HSE06+SOC gives the InGaAs (In content 81.25%)–In0.0625Al0.9375As0.625Sb0.375 heterointerface, pseudomorphic on InP(001) a CBO (In0.0625Al0.9375As0.625Sb0.375 − In0.8125Ga0.1875As) of 0.975 eV, a VBO (In0.8125Ga0.1875As − In0.0625Al0.9375As0.625Sb0.375) of 0.157 eV, a theoretical Eg(In0.8125Ga0.1875As) of 0.421 eV and a theoretical Eg(In0.0625Al0.9375As0.625Sb0.375) of 1.55 eV.
HSE06+SOC gives the InAsP (P content 81.25%)–InAlP (In content 75%) heterointerface, pseudomorphic on InP(001) a CBO (In0.75Al0.25P − InAs0.1875P0.8125) of 0.419 eV, a VBO (InAs0.1875P0.8125 − In0.75Al0.25P) of 0.174 eV, a theoretical Eg(InAs0.1875P0.8125) of 1.17 eV and a theoretical Eg(In0.75Al0.25P) of 1.76 eV.
HSE06+SOC gives In0.5Ga0.5As/In0.0625Al0.0625Ga0.875As on In0.25Al0.75As(001) a CBO (In0.0625Al0.0625Ga0.875As − In0.5Ga0.5As) of 0.249 eV, a VBO (In0.5Ga0.5As − In0.0625Al0.0625Ga0.875As) of 0.0507 eV, a theoretical Eg(In0.5Ga0.5As) of 0.727 eV and a theoretical Eg(In0.0625Al0.0625Ga0.875As) of 1.03 eV.
a dielectric-dependent hybrid+SOC predicts that the β-Al0.5In0.25Ga1.25O3–β-Al1.25In0.25Ga0.5O3 heterointerface, pseudomorphic on β-Al0.75Ga1.25O3(−201) has a CBO (β-Al1.25In0.25Ga0.5O3 − β-Al0.5In0.25Ga1.25O3) of 0.509 eV, a theoretical Eg(β-Al0.5In0.25Ga1.25O3) of 5.25 eV and a theoretical Eg(β-Al1.25In0.25Ga0.5O3) of 6.05 eV.
HSE06+SOC predicts that In0.1875Ga0.8125As/Al0.5Ga0.5As on GaAs(001) has a CBO (Al0.5Ga0.5As − In0.1875Ga0.8125As) of 0.559 eV, a VBO (In0.1875Ga0.8125As − Al0.5Ga0.5As) of 0.362 eV, a theoretical Eg(In0.1875Ga0.8125As) of 1.03 eV and a theoretical Eg(Al0.5Ga0.5As) of 1.96 eV.
HSE06+SOC gives In0.5Ga0.5As/Al0.625Ga0.375As0.4375Sb0.5625 on InP(110) a CBO (Al0.625Ga0.375As0.4375Sb0.5625 − In0.5Ga0.5As) of 0.963 eV, a VBO (In0.5Ga0.5As − Al0.625Ga0.375As0.4375Sb0.5625) of -0.192 eV, a theoretical Eg(In0.5Ga0.5As) of 0.644 eV and a theoretical Eg(Al0.625Ga0.375As0.4375Sb0.5625) of 1.42 eV.
HSE06+SOC gives In0.1875Ga0.8125As0.0625Sb0.9375/AlAs0.125Sb0.875 on GaSb(001) a CBO (AlAs0.125Sb0.875 − In0.1875Ga0.8125As0.0625Sb0.9375) of 0.586 eV, a VBO (In0.1875Ga0.8125As0.0625Sb0.9375 − AlAs0.125Sb0.875) of 0.542 eV, a theoretical Eg(In0.1875Ga0.8125As0.0625Sb0.9375) of 0.380 eV and a theoretical Eg(AlAs0.125Sb0.875) of 1.51 eV.
HSE06+SOC predicts that the GaAsSb (Sb content 43.75%)–AlP heterointerface, pseudomorphic on GaAs(001) has a CBO (AlP − GaAs0.5625Sb0.4375) of -0.506 eV, a VBO (GaAs0.5625Sb0.4375 − AlP) of 1.53 eV, a theoretical Eg(GaAs0.5625Sb0.4375) of 0.866 eV and a theoretical Eg(AlP) of 1.89 eV.
HSE06+SOC gives the CdSe–MgSe heterointerface, pseudomorphic on InP(001) a CBO (MgSe − CdSe) of 1.30 eV, a VBO (CdSe − MgSe) of 0.919 eV, a theoretical Eg(CdSe) of 1.30 eV and a theoretical Eg(MgSe) of 3.52 eV.
HSE06+SOC gives Al0.0625Ga0.9375As/AlP on GaAs(001) a CBO (AlP − Al0.0625Ga0.9375As) of -0.375 eV, a VBO (Al0.0625Ga0.9375As − AlP) of 0.887 eV, a theoretical Eg(Al0.0625Ga0.9375As) of 1.37 eV and a theoretical Eg(AlP) of 1.89 eV.
a dielectric-dependent hybrid+SOC predicts that β-Al0.25Ga1.75O3/β-AlGaO3 on β-Ga2O3(010) has a CBO (β-AlGaO3 − β-Al0.25Ga1.75O3) of 0.825 eV, a theoretical Eg(β-Al0.25Ga1.75O3) of 5.24 eV and a theoretical Eg(β-AlGaO3) of 6.12 eV.
HSE06+SOC predicts that the CdTe–Cd0.1875Mg0.8125Se0.3125Te0.6875 heterointerface, pseudomorphic on CdTe(001) has a CBO (Cd0.1875Mg0.8125Se0.3125Te0.6875 − CdTe) of 0.532 eV, a VBO (CdTe − Cd0.1875Mg0.8125Se0.3125Te0.6875) of 0.532 eV, a theoretical Eg(CdTe) of 1.27 eV and a theoretical Eg(Cd0.1875Mg0.8125Se0.3125Te0.6875) of 2.33 eV.
HSE06+SOC predicts that the In0.25Al0.1875Ga0.5625N–AlN heterointerface, pseudomorphic on GaN(0001) has a CBO (AlN − In0.25Al0.1875Ga0.5625N) of 1.82 eV, a theoretical Eg(In0.25Al0.1875Ga0.5625N) of 2.68 eV and a theoretical Eg(AlN) of 5.08 eV.
HSE06+SOC predicts that the GaAsP (P content 6.25%)–InAlP (In content 25%) heterointerface, pseudomorphic on GaAs(001) has a CBO (In0.25Al0.75P − GaAs0.9375P0.0625) of -0.109 eV, a VBO (GaAs0.9375P0.0625 − In0.25Al0.75P) of 0.804 eV, a theoretical Eg(GaAs0.9375P0.0625) of 1.35 eV and a theoretical Eg(In0.25Al0.75P) of 2.05 eV.
HSE06+SOC predicts that InAs0.875Sb0.125/In0.125Al0.875As0.5Sb0.5 on InAs(001) has a CBO (In0.125Al0.875As0.5Sb0.5 − InAs0.875Sb0.125) of 1.16 eV, a VBO (InAs0.875Sb0.125 − In0.125Al0.875As0.5Sb0.5) of 0.134 eV, a theoretical Eg(InAs0.875Sb0.125) of 0.136 eV and a theoretical Eg(In0.125Al0.875As0.5Sb0.5) of 1.43 eV.
HSE06+SOC gives the InAs–Al0.5625Ga0.4375As0.25Sb0.75 heterointerface, pseudomorphic on InP(001) a CBO (Al0.5625Ga0.4375As0.25Sb0.75 − InAs) of 1.16 eV, a VBO (InAs − Al0.5625Ga0.4375As0.25Sb0.75) of -0.285 eV, a theoretical Eg(InAs) of 0.319 eV and a theoretical Eg(Al0.5625Ga0.4375As0.25Sb0.75) of 1.19 eV.
HSE06+SOC predicts that the ZnCdSe (Zn content 25%)–MgSeTe (Te content 50%) heterointerface, pseudomorphic on GaSb(001) has a CBO (MgSe0.5Te0.5 − Zn0.25Cd0.75Se) of 1.34 eV, a VBO (Zn0.25Cd0.75Se − MgSe0.5Te0.5) of 0.0855 eV, a theoretical Eg(Zn0.25Cd0.75Se) of 1.45 eV and a theoretical Eg(MgSe0.5Te0.5) of 2.87 eV.
HSE06+SOC predicts that the InGaAs (In content 43.75%)–InAlP (In content 50%) heterointerface, pseudomorphic on In0.125Al0.875As(001) has a CBO (In0.5Al0.5P − In0.4375Ga0.5625As) of 0.516 eV, a VBO (In0.4375Ga0.5625As − In0.5Al0.5P) of 0.833 eV, a theoretical Eg(In0.4375Ga0.5625As) of 0.764 eV and a theoretical Eg(In0.5Al0.5P) of 2.11 eV.
HSE06+SOC gives the In0.4375Ga0.5625As0.9375P0.0625–AlGaAs (Al content 50%) heterointerface, pseudomorphic on GaAs(001) a CBO (Al0.5Ga0.5As − In0.4375Ga0.5625As0.9375P0.0625) of 0.686 eV, a VBO (In0.4375Ga0.5625As0.9375P0.0625 − Al0.5Ga0.5As) of 0.401 eV, a theoretical Eg(In0.4375Ga0.5625As0.9375P0.0625) of 0.868 eV and a theoretical Eg(Al0.5Ga0.5As) of 1.96 eV.
HSE06+SOC gives the Hg0.6875Zn0.25Cd0.0625Te–Hg0.375Cd0.625Se0.5625Te0.4375 heterointerface, pseudomorphic on CdTe(001) a CBO (Hg0.375Cd0.625Se0.5625Te0.4375 − Hg0.6875Zn0.25Cd0.0625Te) of -0.0939 eV, a VBO (Hg0.6875Zn0.25Cd0.0625Te − Hg0.375Cd0.625Se0.5625Te0.4375) of 0.338 eV, a theoretical Eg(Hg0.6875Zn0.25Cd0.0625Te) of 0.172 eV and a theoretical Eg(Hg0.375Cd0.625Se0.5625Te0.4375) of 0.416 eV.
HSE06+SOC predicts that the In0.1875Ga0.8125As0.625Sb0.375–InAlAs (In content 6.25%) heterointerface, pseudomorphic on InP(110) has a CBO (In0.0625Al0.9375As − In0.1875Ga0.8125As0.625Sb0.375) of 0.476 eV, a VBO (In0.1875Ga0.8125As0.625Sb0.375 − In0.0625Al0.9375As) of 0.766 eV, a theoretical Eg(In0.1875Ga0.8125As0.625Sb0.375) of 0.555 eV and a theoretical Eg(In0.0625Al0.9375As) of 1.80 eV.
HSE06+SOC predicts that the GaAsSb (Sb content 50%)–Al0.5625Ga0.4375As0.4375Sb0.5625 heterointerface, pseudomorphic on InP(001) has a CBO (Al0.5625Ga0.4375As0.4375Sb0.5625 − GaAs0.5Sb0.5) of 0.538 eV, a VBO (GaAs0.5Sb0.5 − Al0.5625Ga0.4375As0.4375Sb0.5625) of 0.170 eV, a theoretical Eg(GaAs0.5Sb0.5) of 0.741 eV and a theoretical Eg(Al0.5625Ga0.4375As0.4375Sb0.5625) of 1.45 eV.
HSE06+SOC predicts that the GaAsSb (Sb content 81.25%)–AlAs heterointerface, pseudomorphic on In0.359Ga0.641As(110) has a CBO (AlAs − GaAs0.1875Sb0.8125) of 0.0770 eV, a VBO (GaAs0.1875Sb0.8125 − AlAs) of 1.31 eV, a theoretical Eg(GaAs0.1875Sb0.8125) of 0.486 eV and a theoretical Eg(AlAs) of 1.88 eV.
HSE06+SOC gives the InGaAs (In content 93.75%)–GaAsSb (Sb content 93.75%) heterointerface, pseudomorphic on AlAs0.375Sb0.625(001) a CBO (GaAs0.0625Sb0.9375 − In0.9375Ga0.0625As) of 0.920 eV, a VBO (In0.9375Ga0.0625As − GaAs0.0625Sb0.9375) of -0.616 eV, a theoretical Eg(In0.9375Ga0.0625As) of 0.334 eV and a theoretical Eg(GaAs0.0625Sb0.9375) of 0.638 eV.